First-principles data

Formula	Symmetry	System	Functional	Formation energy [eV]
HfZr2Ti2N5	No. 8	neutral titanium antisite on the zirconium site (site 2 of 2), 30-atom simulation cell, with respect to the elemental phases	r2SCAN	0.11